| crystal | case | functional | remark | average length of the stretching bonds [angstrom] |
|---|---|---|---|---|
| α-cristobalite SiO2(101) with 4.9 single silanols per nm² | band of the O-C stretch of CH3 bonded to O (mixed with the bend of OH bonded to Hf and Si; the lower in wavenumber of 2 such; one mode per cell) at the reacting site after the step O-Hf(OMe)3* + H2S → O-Hf(OMe)2(SH)* + MeOH (earlier: Hf(OMe)4 monomer binds at O-H and loses OMe as MeOH), 1.6 nm² cell | PBEsol | the product may have lower forms | 1.414 |